First-principles data

Q: What does LAK give for Bi$_3$CuZr$_5$ (P6$_3$/mcm, hexagonal) (structure optimized with r2SCAN)?
A: The a-axis ρ₀λ figure of merit in the constant-mean-free-path approximation is 39.7 ×10⁻¹⁶ Ω m², the ρλ along the c axis at constant λ is 13.7 ×10⁻¹⁶ Ω m² and the resistivity-mean free path product ρλ in the constant-λ approximation (from the orientationally averaged conductivity) is 24.3 ×10⁻¹⁶ Ω m².

Task: estimate the rev-vdW-DF2//r²SCAN+rVV10 result for EtSH adsorbed on GaN(0001), with NH2 on three in four of the top Ga atoms and NH3 on the rest (molecular adsorption, coverage 0.95 nm⁻²) (remark: not checked against measurements; the slab has an unscreened polarization field).
Answer: adsorption energy E$_{ads}$ (negative = exothermic) -0.34 eV

Task: estimate the r2SCAN meta-GGA result for a Zn atom (bonded to 4 O; to 5 O without the defect; 2.59 Å from the defect) at an O vacancy holding one H (charge +1; as H on metal; the missing O was bonded to 2 In and 2 Zn; nearest metals Zn at 2.2 Å, In at 2.2 Å, Zn at 2.6 Å, Zn at 2.6 Å and In at 2.7 Å) in amorphous multicomponent oxide with In, Ga and Zn cations in a mole ratio of 5:1:6 (remark: such values missed their lab check; a learned potential made the glass).
Answer: ⁶⁷Zn quadrupolar coupling constant C_Q 34.1 MHz and η$_Q$ 0.43

Q: What does HSE06 on r²SCAN geometries give for an In atom (bonded to 4 O and 1 H; to 4 O without the defect; 2.12 Å from the defect) at interstitial H (charge -1; as H on metal; nearest metals Zn at 1.7 Å, In at 2.1 Å, Zn at 2.9 Å, In at 2.9 Å and Ga at 3.3 Å) in amorphous InGaZnO$_4$ with a low mass density of 4.75 g cm⁻³ (remark: such values missed their lab check, which had only other elements; a learned potential made the glass; usually not the lowest form at this charge)?
A: The quadrupole coupling constant C_Q of ¹¹⁵In is -274 MHz.

Task: estimate the r2SCAN meta-GGA result for Fe_Cd at the (111) CTB in cadmium(II) telluride (F-43m, cubic) (rotational twin, charge state +1) (remark: not checked against measurements).
Answer: dopant segregation energy at the site closest to the fault plane, taken from the side of the polar fault with the lower dopant energy, negative values meaning segregation is favored 0.004 eV

Q: What does HISS give for self-trapped holes (a peroxide at charge +2) in amorphous Ga-Zn oxide (Ga:Zn = 2:1) (on atoms within a few Å of an O site at the top of the valence band, originally bonded to Zn at 1.86 Å, Zn at 1.87 Å, Zn at 1.90 Å) (remark: a learned potential made the glass; not checked against measurements, and a related check on crystals missed; one site in one model)?
A: The E$_c$ − ε(+2/0) is 2.89 eV and the ε(+2/0) − E$_v$ is 0.91 eV.

Q: What does transition-state theory on optB88-vdW//r²SCAN+rVV10 give for the reaction Hf(NMe2)4 → C8H23HfN4* + H* (by C-H scission; Hf(NMe2)4 = tetrakis(dimethylamido)hafnium) at a full inhibitor layer of hexafluoroacetylacetone (enol) (bound by Hhfac → C5HO2F6* + ½ H2; 2.5 per nm²) on bare Ru(0001) (1.57 nm² cell, gas at 10 Pa) (remark: not checked against measurements; the inhibitors move aside, over an unknown barrier; with estimated vibrations)?
A: The Arrhenius activation energy referenced to the adsorbed state at 250 °C is 0.65 eV, the log10 of the rate constant from the adsorbed state in s⁻¹ at 250 °C is 2.3 and the log10 of the reaction probability per impingement at T = 250 °C is -7.4.

Task: estimate the r²SCAN+rVV10 result for polar orthorhombic (Pca21) Hf0.5Zr0.5O2 with C on 12.5% of the cation sites (stress-free, one quasi-random Hf14Zr14C4O64 cell, single domain, axis 1 the long one and 3 along the polarization as counted from fluorite) (remark: not checked against measurements; uncertain, as one strain is very soft).
Answer: piezoelectric strain constant d$_{31}$ 1.6 pm/V, piezoelectric strain constant d$_{32}$ -4.3 pm/V, piezoelectric strain constant d$_{15}$ -1.2 pm/V and piezoelectric strain constant d$_{24}$ 9.5 pm/V

Task: estimate the ωB97M-V//r²SCAN+rVV10 result for the reaction In* + Htfac(g) → In(tfac)* + H* (on O) (tfac = trifluoroacetylacetonate) at a top In atom (originally bonded to 5 O) on bare (111) facet of bixbyite-structured In$_2$O$_3$ (simulation cell with a 1.78 nm² cross-section parallel to the surface) (remark: not checked against measurements; a state may be metastable).
Answer: ligand uptake energy (negative = exothermic) -2.38 eV

Task: estimate the HSE06-D3(BJ)//r²SCAN+rVV10 result for the reaction Ru(EtCp)* + H2 → RuH* + EtCpH on β-Si3N4(0001) with 6.0 OH and 6.0 NH per nm², carrying the product of O-H* + Ru(EtCp)2 → O-Ru(EtCp)* + EtCpH (cell footprint 1.50 nm²) (remark: not checked against measurements; a structure isn't fully relaxed; the slab has a lower form).
Answer: net reaction energy with reactants and products at infinite separation 3.36 eV and energy of desorption of the volatile product 3.20 eV

Task: estimate the r2SCAN meta-GGA result for an O atom (bonded to 3 In and 1 Ga; 2.93 Å from the defect) at an O vacancy (charge 0; the missing O was bonded to 2 In and 1 Ga; nearest metals Ga at 1.8 Å, In at 2.1 Å, In at 2.6 Å, In at 3.1 Å and In at 3.2 Å) in amorphous multicomponent oxide with In, Ga and Zn cations in a mole ratio of 10:1:1 (remark: not checked against measurements; a learned potential made the glass; it may ionize in a larger cell; with the core hole its sign may differ).
Answer: O 1s binding energy shift in the initial-state approximation, relative to the O mean in the pristine film 0.12 eV and O 1s binding energy shift in the initial-state approximation, relative to the same atom without the defect 0.06 eV

Q: What does ωB97M-V//ωB97X-D3(BJ) give for the gas-phase dissociation TiFCl3⁻ → TiCl3 + F⁻ (remark: not checked against measurements)?
A: The energy of dissociation at 0 K is 4.84 eV.

Task: estimate the r²SCAN+rVV10 result for the reaction Si-H* + SiMe3(NMe2) → Si-SiMe3* + HNMe2 (ligand exchange on a hydrogen-ended surface) on Si(100)-(2×1), with one H on each dimer atom (1.18 nm² cell).
Answer: R(H-N) in the transition-state geometry, new bond 1.02 Å, TS distance between the two Si atoms that become bonded 2.80 Å, TS bond length of the Si–H bond that is cleaved 2.42 Å, TS bond length of the Si–N bond that is cleaved 2.07 Å and lower bound on the imaginary frequency of the transition state 72 1/cm

Task: estimate the r2SCAN meta-GGA result for the point defect V$_{Al}$ in wurtzite aluminium nitride (charge -3, atom: N with 3 Al at 1.78 to 1.80 Å, 2.1 Å from the defect).
Answer: QTAIM atomic charge of N in the ground state -2.32 e and change in N Bader charge relative to the perfect crystal 0.08 e

Task: estimate the DFT-LDA result for polar orthorhombic (Pca21) Hf0.5Zr0.5O2 with Sc on 6.25% of the cation sites and compensating vacancies on 1.56% of the O sites ((111) film at 0% biaxial strain, one quasi-random Hf15Zr15Sc2O63 cell, single domain, axis 1 the long one and 3 along the polarization as counted from fluorite) (remark: not checked against measurements).
Answer: effective thin-film piezoelectric coefficient d$_{33}$,f (substrate-clamped, along the surface normal) -1.18 pm/V

Task: estimate the harmonic transition-state theory on r²SCAN+rVV10//rev-vdW-DF2 result for the CO$_2$* → CO* + O* step on an Mo(110) surface pre-dosed with 7.1 CO per nm² (1.12 nm² of surface per periodic cell) (remark: the same calculation in rev-vdW-DF2 missed its lab check on clean surfaces' barriers; no saddle, as the path falls straight to the products).
Answer: log10 of the forward rate constant in s⁻¹ at 200 °C 12.4, log10 of the forward rate constant in s⁻¹ at 300 °C 12.6, log10 of the forward rate constant in s⁻¹ at 400 °C 12.8 and 300 °C reverse rate constant per site at unit coverages, log10(k/s⁻¹) -3.0

Q: What does PBEsol + Boltzmann transport with a constant mean free path give for lanthanum ditelluride (Pma2, orthorhombic) (r²SCAN meta-GGA geometry, axes labelled c, a, b from longest to shortest) (remark: not checked against measurements; without dispersion, so weakly bound layers or chains may lie too far apart)?
A: The three-axis average of the transverse orbital MR at a field-mean free path product of 100 T nm is 4.8 %, the three-axis average of the transverse orbital MR at a field-mean free path product of 1000 T nm is 110 %, the ordinary (orbital) longitudinal magnetoresistance averaged over three axes at a field–mean-free-path product of 100 T nm is 0.24 % and the ordinary (orbital) longitudinal magnetoresistance averaged over three axes at a field–mean-free-path product of 1000 T nm is 2.2 %.

Q: What does ωB97X-D3(BJ) give for the reactant complex of the gas-phase abstraction Ir(MeCp)(chd) + OH → Ir(cyclo[CH2CHCHCHCHCH])(MeCp) + H2O (doublet; chd: 1,3-cyclohexadiene)?
A: The entropy with respect to the infinitely separated reactants (298 K, 1 bar) is -137.7 J/(mol K), the d(Ir–O) of the additional bond between the reactants is 1.95 Å, the Mayer bond order of the extra iridium–oxygen bond connecting the two reactant fragments is 0.91, the Σq_Hirshfeld (atoms of reactant 1) is 0.24 e and the net spin population on the first reactant fragment is 0.83.

Task: estimate the r²SCAN+rVV10 result for S-covered Cu(110) at a coverage of 1.4 S atoms/nm², starting from the clean surface (simulation cell with a 0.72 nm² cross-section parallel to the surface) (remark: from a provisional projection).
Answer: baseline mean ICOHP per surviving Cu–Cu back bond, prior to modification, surface Cu that goes on to bond 1 added S -0.90 eV and mean ICOHP of remaining copper–copper back bonds after the modification at surface Cu attached to 1 added S -0.82 eV

Q: What does RPBE give for P in place of Sc at the Al$_3$Sc(111) / TaN(0001) (WC-type, N-terminated) coincidence interface (areal solute density 1/0.87 nm⁻², commensurate 1:4 surface cells, θ = 0°, ε(TaN) = -1.6%, -1.6%) (remark: the same calculation in r2SCAN missed its lab check; an idealized interface, with no sites tried inside the TaN; the conductor would break within itself first; the fracture surfaces are metastable)?
A: The Rice-Wang embrittlement energy per solute atom, signed negative for embrittlers and positive for cohesion enhancers, solute ending up on the Al$_3$Sc fracture surface is -0.31 eV.

Q: What does r2SCAN meta-GGA give for an H atom (of a hydroxyl; nearest O at 0.970 and 2.98 Å; its O has In at 2.20 Å (which has 6 O), In at 2.24 Å (6 O)) at interstitial H (charge -1; as a hydroxyl; nearest metals In at 2.6 Å, In at 2.6 Å, In at 3.2 Å, Ga at 3.3 Å and Zn at 3.7 Å) in amorphous In-Ga-Zn oxide (In:Ga:Zn = 3:1:1) (remark: such values missed their lab check, which had only other elements; a learned potential made the glass; metals trap two of the electrons, and in HSE06 such forms are almost never as stable as charge +1)?
A: The NQCC C_Q for ²H is 0.295 MHz and the η$_Q$ is 0.07.

Task: estimate the r²SCAN+rVV10 result for a free-standing (101) slab of polar orthorhombic (Pca21) ZrO$_2$ with 8 cation layers (polar c axis, coverage of 3 HCl per 37 Å² on each face) (remark: not checked against measurements; it may have no barrier to the lower form; only metastable).
Answer: avg. bond length (cation layer no. 1 from the +P surface) 2.243 Å, avg. bond length (cation layer no. 2 from the +P surface) 2.158 Å, avg. bond length (cation layer no. 3 from the +P surface) 2.126 Å, avg. bond length (cation layer no. 4 from the +P surface) 2.127 Å, avg. bond length (cation layer no. 5 from the +P surface) 2.142 Å and avg. bond length (cation layer no. 6 from the +P surface) 2.123 Å

Task: estimate the ωB97M(2)//PBE0-D3(BJ) result for the gas-phase reaction Al(tBu)Cl2 → AlHCl2 + Me2C=CH2 (remark: not checked against measurements).
Answer: reaction enthalpy change, ΔH$_{rxn}$ (298 K) 98.2 kJ mol⁻¹

Q: What does ωB97M-V/SMD//B3LYP-D4 give for the second transition state in the aqueous oxidation of the Si-C bond of Si(OSiH3)3-CH3 (a cluster model of a low-k organosilicate) by H2O2 with F⁻ (3 further explicit waters, etchant at 1 mol/L, its parts already together, multistep oxidation; at this point: C-O forms, Si-C breaks, O-O breaks and H transfer)?
A: The WBI(Si–C_leaving) is 0.53, the IAO net charge q(Si) of the central atom is 1.79 e and the IAO charge q(C) of the leaving atom is -0.79 e.